First-principles data

| compound | space group | method | result |
|---|---|---|---|
| hexagonal V2Cu3Sb4 (vanadium copper antimonide) | P63/mmc, #194 | DFT (r2SCAN) | electron occupation of the 3d subshell per vanadium atom 4.2; band center ε_3d − E_F of occupied V states -1.95 eV; electron occupation of the 3d subshell per copper atom 9.8; band center ε_3d − E_F of occupied Cu states -3.38 eV; electron occupation of the 5s subshell per antimony atom 1.7; band center ε_5s − E_F of occupied Sb states -10.02 eV |
| monoclinic PdPt2Br6 (palladium platinum bromide) | C2/c, #15 | r²SCAN+rVV10 | electron occupation of the 4d subshell per palladium atom 9.0; occupied Pd 4d band centre relative to the VBM -2.07 eV; electron occupation of the 5d subshell per platinum atom 8.7; occupied Pt 5d band centre relative to the VBM -2.06 eV; electron occupation of the 4p subshell per bromine atom 5.2; occupied Br 4p band centre relative to the VBM -3.33 eV |
| orthorhombic BHK2O2 | Cmc21, #36 | DFT (r2SCAN) | electron occupation of the 2p subshell per oxygen atom 5.1; occupied O 2p band centre relative to the VBM -2.03 eV |
| orthorhombic intermetallic Ba2NiSn3 | Fmmm, #69 | DFT (r2SCAN) | electron occupation of the 5p subshell per barium atom 6.0; band center ε_5p − E_F of occupied Ba states -13.76 eV; electron occupation of the 3d subshell per nickel atom 9.0; band center ε_3d − E_F of occupied Ni states -1.27 eV; electron occupation of the 5s subshell per tin atom 1.6; band center ε_5s − E_F of occupied Sn states -7.21 eV |
| BaNi3Zn2 | P6/mmm | DFT (r2SCAN) | electron occupation of the 5p subshell per barium atom 6.0; band center ε_5p − E_F of occupied Ba states -13.29 eV; electron occupation of the 3d subshell per nickel atom 9.1; band center ε_3d − E_F of occupied Ni states -1.47 eV; electron occupation of the 3d subshell per zinc atom 10; band center ε_3d − E_F of occupied Zn states -7.34 eV |
| tetragonal intermetallic Ba2ZnIn4Al3 | P-4m2, #115 | DFT (r2SCAN) | electron occupation of the 5p subshell per barium atom 5.9; band center ε_5p − E_F of occupied Ba states -13.80 eV; electron occupation of the 3d subshell per zinc atom 10; band center ε_3d − E_F of occupied Zn states -7.35 eV; electron occupation of the 5s subshell per indium atom 1.2; band center ε_5s − E_F of occupied In states -5.79 eV |
| MgFe2P2 | I4/mmm | DFT (r2SCAN) | electron occupation of the 3d subshell per iron atom 7.1; band center ε_3d − E_F of occupied Fe states -2.36 eV; electron occupation of the 3p subshell per phosphorus atom 3.8; band center ε_3p − E_F of occupied P states -5.47 eV |
| rhombohedral intermetallic Mg6IrZn12 | R-3, #148 | DFT (r2SCAN) | electron occupation of the 5d subshell per iridium atom 8.7; band center ε_5d − E_F of occupied Ir states -2.92 eV; electron occupation of the 3d subshell per zinc atom 10; band center ε_3d − E_F of occupied Zn states -7.68 eV |
| Cs4N2Br3 | C2/c | r²SCAN+rVV10 | electron occupation of the 5p subshell per cesium atom 6.0; occupied Cs 5p band centre relative to the VBM -10.30 eV; electron occupation of the 2p subshell per nitrogen atom 3.5; occupied N 2p band centre relative to the VBM -7.07 eV; electron occupation of the 4p subshell per bromine atom 5.8; occupied Br 4p band centre relative to the VBM -4.21 eV |
| monoclinic Ce5Zr2O12 (cerium zirconium oxide) | C2/m, #12 | r²SCAN+U | electron occupation of the 2p subshell per oxygen atom 4.8; band center ε_2p − E_F of occupied O states -4.00 eV |
| cubic Yb2TcH6 (ytterbium technetium hydride) | Fm-3m, #225 | DFT (r2SCAN) | electron occupation of the 5d subshell per ytterbium atom 1.7; band center ε_5d − E_F of occupied Yb states -3.94 eV; electron occupation of the 4f subshell per ytterbium atom 13.5; band center ε_4f − E_F of occupied Yb states -1.05 eV; electron occupation of the 4d subshell per technetium atom 6.5; band center ε_4d − E_F of occupied Tc states -1.92 eV |
| tetragonal Pb3SnSe4 (lead tin selenide) | P4/mmm, #123 | r²SCAN+rVV10 | electron occupation of the 6s subshell per lead atom 1.9; band center ε_6s − E_F of occupied Pb states -8.09 eV; electron occupation of the 6p subshell per lead atom 1.6; electron occupation of the 5s subshell per tin atom 1.9; band center ε_5s − E_F of occupied Sn states -6.31 eV; electron occupation of the 5p subshell per tin atom 1.7 |